[r²SCAN] ZrHCl (R-3m): volume per atom = 16 A^3/atom
[r²SCAN] TaWTe2 (P-6): width of the hyperbolic energy window = 0.00 eV, chroma = 2, L* = 65, CIE a* = 0.00, CIELAB b* = -2, plasma energy (minimum over polarisation directions) = 0.83 eV
[BEEF-vdW against the same mixture] SrBi3 (I4/mmm), compare: mixture: reaction energy for formation from competing phases with the BEEF-vdW functional = 42 meV per atom
[r²SCAN] HfO2 (Pbcn): bulk modulus B_0 = 191 GPa [experimental value: HfO2 (PbCl2 type, Pnma): bulk modulus 340 GPa]
[r2SCAN+rVV10] La2RhIn (P4/mmm): magnetic moment = 0.0 μB/atom
[DFT-LDA] HfGe3 (Cmcm): computed band-gap energy = 0.0 eV
[r2SCAN+rVV10] SbC2H2I3 (P4/mmm): crystallographic density D_x = 4.09 g/cm3, energy above the convex hull of competing phases = 474 meV per atom, E_coh = 3.20 eV/atom, D(E_F) = 0.00 per eV per atom
[HSE] MgCN2 (P6_3/mmc): E_form = -0.6 eV/atom [experimental value: MgCN2 (R-3m): formation enthalpy -60.3 kcal/mol (298 K)]
[r²SCAN] Ti3AuO (Pm-3m): volume per atom = 14 A^3/atom
[r2SCAN, of the electrons alone, at long wavelengths] Zn(SeCN)2 (P2_12_12_1): refr. index = 1.782, birefringence = 0.286
[GGA-PBEsol] La7Lu (Fm-3m): ω_ln = 7.4 meV, intrinsic London penetration depth = 91 nm, ξ_0 (clean limit) = 21 nm, Fermi-surface variation of the superconducting energy gap Δ = 18 %, λ_ep⟨(ħω)²⟩ = 81 meV²
[r²SCAN] zircon-type ScVO4 (I4_1/amd): electronic contribution to the dielectric constant = 4.67
[r²SCAN] PdAsS (Pmn2_1): magnetic moment = 0.0 μB/atom
[r²SCAN] Pr2Hf2O7 pyrochlore: crystallographic density D_x = 8.11 g/cm3, energy above the convex hull of competing phases = -69 meV per atom
[r²SCAN] La5Mg (P-3m1): E_form = 0.0 eV/atom
[Boltzmann equation in r2SCAN] Sr2InTaO6 (P2_1/c): isotropic average of the lattice thermal conductivity tensor at 300 K (Boltzmann transport, r2SCAN meta-GGA) = 4.05 W/m·K, r2SCAN Boltzmann-transport lattice thermal conductivity anisotropy (highest/lowest direction) at 300 K = 1.07, smallest eigenvalue of the κ_L tensor at 300 K (r2SCAN-BTE) = 3.94 W/m·K
[HSE] PbSb2S4 (R-3m): computed band-gap energy = 1.1 eV [experimental value: PbSb2S4 (zinkenite, orthorhombic): band gap 1.13 eV (300 K, photoconductivity spectra)]
[HSE06, on the structure from r2SCAN+rVV10] Rb2ZnI4 (P2_1/m): optical dielectric constant ε_∞ calculated with HSE06 = 3.19
[r²SCAN] SrCd2As2 (P-3m1): magnetic moment = 0.0 μB/atom
[r²SCAN] LiCaAl (Imma): crystallographic density D_x = 1.78 g/cm3, energy above the convex hull of competing phases = 6 meV per atom, E_coh = 2.61 eV/atom, D(E_F) = 0.46 per eV per atom
[r2SCAN, of the electrons alone, at long wavelengths] NaAlTe2 (I4/mcm): birefringence = 0.293, refr. index = 2.570
[DFT-LDA] LiSrSb (P-62m): E_form = -1.0 eV/atom
[r²SCAN] K2PtCl6-type K2SiH6: computed Kane energy parameter of the lowest vertical band-to-band transition = 0.00 eV, computed offset of the absorption edge above E_g = 1.40 eV
[r²SCAN] Lu2WO3F6 (P3c1): ε_s = 8